According to MACE-MPA-0 (machine-learned potential), FeIr4Cd3 (P4/mmm) has a ΔH_f of 0.3 eV per atom.
At the r²SCAN level, LuPd3Au (P-1) shows a ΔH_f of -0.7 eV per atom.
At the HSE06 level, Al3Mo2Cu (P4/mmm) shows a ΔH_f of -0.1 eV per atom.
According to PBEsol, Cr4 Ga1 Ni1 S8 (F-43m, #216) has a ΔH_f of -0.7 eV per atom.
According to r²SCAN, F1 In1 Se1 (C2/m, #12) (remark: doubtful: it includes the strain energy of another functional's geometry) has a ΔH_f of -1.6 eV per atom.
At the LAK level, Br4 Cu1 Ga1 (I-4, #82) (remark: doubtful: it includes the strain energy of another functional's geometry) shows a ΔH_f of -1.0 eV per atom.
According to HSE06, ZrTi6Sn4 (R-3m) (remark: doubtful: it includes the strain energy of another functional's geometry) has a ΔH_f of -0.4 eV per atom.
According to HSE06, Cr2 O5 Sr1 (P21/m, #11) has a ΔH_f of -2.2 eV per atom.
According to PBEsol, Au2 Cu1 In1 (I-4m2, #119) has a ΔH_f of -0.1 eV per atom.
According to r²SCAN, As1 Ba2 O6 Sb1 (Cm, #8) has a ΔH_f of -2.2 eV per atom.
According to PBEsol, Br2 H4 Ni1 O2 (C2/m, #12) has a ΔH_f of -0.9 eV per atom.
According to PBEsol, Ba5Mg (P-62m) has a ΔH_f of 0.0 eV per atom.
According to LDA, Mg2Ga (Pnma) (remark: doubtful: it includes the strain energy of another functional's geometry) has a ΔH_f of -0.1 eV per atom. Experimentally, Mg2Ga (P-62c) has a formation enthalpy of -0.12126 eV/atom (referred to solid Mg and solid Ga).
At the HSE06 level, cubic perovskite CaVO3 shows a ΔH_f of -2.8 eV per atom.
At the r²SCAN level, Mn16PbGe (C2/m) shows a ΔH_f of 0.6 eV per atom.
At the MACE-MPA-0 (machine-learned potential) level, Ac1 Cl4 K1 (Imma, #74) shows a ΔH_f of -2.4 eV per atom.